First-principles data

r²SCAN run on tetragonal Hf2Pd9Ag (P4/mmm, no. 123) finished: CIELAB lightness L* = 82, colour parameter a* = -6, yellowness (b*) = -2, chroma (C*_ab) = 6
r2SCAN+rVV10 run on Cs2InBi2 (C2/m) finished: CIELAB lightness L* = 66, colour parameter a* = -1, yellowness (b*) = -3, chroma (C*_ab) = 3
r²SCAN run on rhombohedral Ti2AlC (R3m, no. 160) finished: CIELAB lightness L* = 73, colour parameter a* = -1, yellowness (b*) = 2, chroma (C*_ab) = 2
r²SCAN run on Y2AlSn2 (P4/mbm) finished: CIELAB lightness L* = 79, colour parameter a* = 1, yellowness (b*) = -2, chroma (C*_ab) = 3
r2SCAN+rVV10 run on rhombohedral Y8GeTe4Se3 (R-3m, no. 166) finished: CIELAB lightness L* = 59, colour parameter a* = 2, yellowness (b*) = 3, chroma (C*_ab) = 4
r²SCAN run on tetragonal HfPt4Zn2In (P4/mmm, no. 123) finished: CIELAB lightness L* = 77, colour parameter a* = -3, yellowness (b*) = 2, chroma (C*_ab) = 3
r²SCAN run on ScCr2C2 (Fddd) finished: CIELAB lightness L* = 74, colour parameter a* = 1, yellowness (b*) = 3, chroma (C*_ab) = 3
r²SCAN run on monoclinic Cu3Zn2Ga8 (P2/m, no. 10) finished: CIELAB lightness L* = 91, colour parameter a* = 0.00, yellowness (b*) = 0.00, chroma (C*_ab) = 0.00
r²SCAN run on orthorhombic Sc3RhGaAl2Sn2 (Amm2, no. 38) finished: CIELAB lightness L* = 75, colour parameter a* = 1, yellowness (b*) = -2, chroma (C*_ab) = 2
r²SCAN run on orthorhombic RhPt5In2 (Pbam, no. 55) finished: CIELAB lightness L* = 85, colour parameter a* = -3, yellowness (b*) = 6, chroma (C*_ab) = 7
r²SCAN run on tetragonal ScNb4Mn5 (P4/mmm, no. 123) finished: CIELAB lightness L* = 80, colour parameter a* = 0.00, yellowness (b*) = 0.00, chroma (C*_ab) = 1
r²SCAN run on Au2Zn4Ga (C2/m) finished: CIELAB lightness L* = 87, colour parameter a* = 0.00, yellowness (b*) = 0.00, chroma (C*_ab) = 1
r²SCAN run on tetragonal Ca2RhCu3Ga4 (P-4m2, no. 115) finished: CIELAB lightness L* = 86, colour parameter a* = 2, yellowness (b*) = 7, chroma (C*_ab) = 8
r²SCAN run on cubic Y2AgIn (Fm-3m, no. 225) finished: CIELAB lightness L* = 74, colour parameter a* = 0.00, yellowness (b*) = 0.00, chroma (C*_ab) = 0.00
r²SCAN run on Mg3Ir2Cu (Cmmm) finished: CIELAB lightness L* = 82, colour parameter a* = 2, yellowness (b*) = 3, chroma (C*_ab) = 4
r²SCAN run on tetragonal SrYSn6 (P4/mmm, no. 123) finished: CIELAB lightness L* = 91, colour parameter a* = 0.00, yellowness (b*) = 4, chroma (C*_ab) = 4